Si0.5Ge0.5(100)(2×1) with one H at each end of every dimer, after taking up 0.8 × 10¹⁴ HF/cm², recoil ejection of GeH2 from the surface, kick along the outward normal to the group GeH2 as a whole, which has 1 Ge-Si and 1 Ge-Ge bonds to the surface and whose Ge lies 1.38 Å below the highest atom, 1.22 nm² cell at 0 K, one trajectory after a recoil of 5.391 eV / r²SCAN molecular dynamics / change in GeH2 height from 0 to 494.8 fs 3.5 Å